DFT results

We ran r2SCAN+rVV10 on the reaction O-[C10H23Si]* + Hf(NMe2)4 → O-Hf(NMe2)3* + [C10H23Si]NMe2 (Hf(NMe2)4 = tetrakis(dimethylamido)hafnium) at a full inhibitor layer of (dimethylamino)dimethyl(octyl)silane (bound by SiMe2(nOct)(NMe2) + H* → SiC10H23* + C2H7N; 2.8 per nm²) on amorphous SiO2 with 4.1×10¹⁴ OH/cm² (1.45 nm² cell) (remark: one patch of a glass that a learned potential made; the slab has a lower form) and found that its d_TS(Si–N), reacting atoms is 1.96 angstrom, its d_TS(Hf–O), reacting atoms is 2.65 angstrom, its d_TS(Si–O), reacting atoms is 2.05 angstrom and its d_TS(Hf–N), reacting atoms is 2.25 angstrom.